r2SCAN+U predicts that Na7Fe3O8 (space group P-1) has a mean electron mass of 0.65 m_e.
r2SCAN gives KUTaO₆ (space group Imma, orthorhombic) a mean electron mass of 28.00 m_e.
r2SCAN gives Ca₂ZnRhO₆ (space group P2₁/c, monoclinic) a mean electron mass of 2.30 m_e.
r2SCAN predicts that NaSn(BF₄)F₂ (space group P1, triclinic) has a mean electron mass of 1.20 m_e.
r2SCAN gives LiTl2ScF6 (space group Fm-3m) a mean electron mass of 0.46 m_e.
r2SCAN+rVV10 gives C₁₂H₂₃NO₄ (space group Cc, monoclinic) a mean electron mass of 7.60 m_e.
r2SCAN+rVV10 gives SmBrClF (space group R3m, rhombohedral) a mean electron mass of 1.00 m_e.
r2SCAN+U gives MgV₄O₈ (space group Pm, monoclinic) a mean electron mass of 4.60 m_e.
r2SCAN+U predicts that SrCoO3 (space group P63/mmc) has a mean electron mass of 8.60 m_e.
r2SCAN+rVV10 predicts that C₈H₁₀Cu₂F₄N₄O₂ (space group P2₁/c, monoclinic) has a mean electron mass of 13.00 m_e.
r2SCAN predicts that CsIn(HPO₄)₂ (space group P-1, triclinic) has a mean electron mass of 0.52 m_e.
r2SCAN+rVV10 predicts that ZrSnS₃ (space group Pnma, orthorhombic) has a mean electron mass of 0.85 m_e.
r2SCAN+rVV10 predicts that Mg₂Ga₂Se₂S₃ (space group P-3m1, trigonal) has a mean electron mass of 0.20 m_e.
r2SCAN+rVV10 predicts that RaSn₃S₄ (space group Pm, monoclinic) has a mean electron mass of 0.35 m_e.
r2SCAN predicts that Mg₄SnS₆ (space group Cc, monoclinic) has a mean electron mass of 0.45 m_e.
r2SCAN+rVV10 predicts that PdPtCl₆ (space group C2/m, monoclinic) has a mean electron mass of 1.80 m_e.
r2SCAN+rVV10 gives NaEu(C₂O₄)(SO₃)·3H₂O (space group P-1, triclinic) a mean electron mass of 18.00 m_e.
r2SCAN+rVV10 predicts that Cd2MnTe3 (space group P3m1) has a mean electron mass of 0.17 m_e.
r2SCAN predicts that AlRuO₄ (space group P2₁/c, monoclinic) has a mean electron mass of 3.20 m_e.
r2SCAN+rVV10 gives Hg2SO4 (space group P2/c) a mean electron mass of 0.40 m_e.
r2SCAN gives RbPH2 (space group C2/c) a mean electron mass of 0.55 m_e.
r2SCAN+U predicts that SrCoRuO₅ (space group C2/c, monoclinic) has a mean electron mass of 1.30 m_e.
r2SCAN predicts that LaGeN₂ (space group C2/c, monoclinic) has a mean electron mass of 0.58 m_e.
r2SCAN predicts that Li(H2SeO3)(HSeO3) (space group Pc) has a mean electron mass of 2.70 m_e.